DFT results

Task: estimate the PBE result for Ir2Cu3Ni3 [P2/m] (1 + 1 superlattice).
Answer: atomic volume 12.4 Å^3/atom

Q: What does HSE06 give for SnGe₃S₂Te₂ [No. 6]?
A: The theoretical electronic band gap is 0.87 eV.

Q: What does HSE06@PBE give for CdAlGaS₄ [No. 3] ((2+2) SL)?
A: The theoretical electronic band gap is 3.40 eV.

Task: estimate the LDA result for a free-standing 2D crystal of GaSe (bilayer, 0° twist, Se atop Se).
Answer: electron affinity 4.11 eV

Task: estimate the PBEsol result for K₂TlInO₂Se₂ [No. 25] ((1+1) SL).
Answer: atomic volume 26.2 Å^3/atom

Q: What does LDA give for PdPtTe₂ [No. 11]?
A: The D(E) averaged from about 0.4 eV below to about 0.4 eV above E_F is 0.490 states/eV per atom.

Q: What does r2SCAN give for In2GaAlSb2As2 [Pmm2] (2 + 2 superlattice)?
A: The density is 5.207 g/cm^3, the average nearest-neighbor distance is 2.606 Å, the lattice parameter a is 4.324 Å, the cell length b is 4.333 Å, the length of lattice vector c is 12.25 Å and the mean nearest-neighbour (NN) distance of antimony for a coordination number of 4 is 2.716 Å.

Task: estimate the PBEsol result for CdZnO₂ [No. 156].
Answer: lattice parameter a 3.380 Å, length of lattice vector c 5.636 Å, density 6.248 g/cm^3, average nearest-neighbor distance 2.018 Å and mean nearest-neighbour (NN) distance of cadmium for a coordination number of 4 2.170 Å

Q: What does AM05 give for Ti₄CN [No. 119]?
A: The D(E) averaged from about 0.4 eV below to about 0.4 eV above E_F is 0.578 states/eV per atom.

Task: estimate the LDA result for Mo₂S₃Se [No. 156].
Answer: electron effective mass m* 0.55 m_e

Task: estimate the rev-vdW-DF2 result for TiMoSe₂S₂ [No. 187] ((2+2) SL).
Answer: density 5.167 g/cm^3, average nearest-neighbor distance 2.488 Å, lattice parameter a 3.316 Å, length of lattice vector c 12.35 Å, mean nearest-neighbour (NN) distance of sulfur for a coordination number of 3 2.436 Å and mean nearest-neighbour (NN) distance of selenium for a coordination number of 3 2.540 Å

Task: estimate the PBE result for Ni₂SSe [No. 187].
Answer: D(E) averaged from about 0.4 eV below to about 0.4 eV above E_F 0.743 states/eV per atom

Task: estimate the HSE06 result for a free-standing 2D crystal of PtSe₂ (bilayer, 0° twist, Se atop Se).
Answer: theoretical direct band gap 1.573 eV

Q: What does PBE+D3(BJ) give for a free-standing 2D crystal of BiSbSTe₂ (parallel-stacked bilayer, Te on top of Sb)?
A: The bilayer E_bind per unit area is 0.383 J m-2.

Q: What does PBE+D3(BJ) give for a free-standing 2D crystal of CdBr₂ (double layer, interlayer rotation 180°, Br over a subsurface Br site)?
A: The electron affinity is 4.13 eV.

Task: estimate the LDA result for a free-standing 2D crystal of SiSSe (bilayer, 0° twist, Se atop Se) (remark: doubtful).
Answer: ionisation energy 6.03 eV